- InGaZnO₄ with an amorphous structure, O atom (bonded to 1 In and 3 Zn; 3.35 Å from the defect) at interstitial H (charge +1; as a hydroxyl; nearest metals Zn at 2.3 Å, Zn at 2.4 Å, Zn at 2.5 Å, In at 2.5 Å and In at 2.7 Å): DFT (r2SCAN) (remark: such values missed their lab check; a learned potential made the glass) ¹⁷O quadrupolar coupling constant C_Q -2.54 MHz, electric field gradient asymmetry parameter 0.51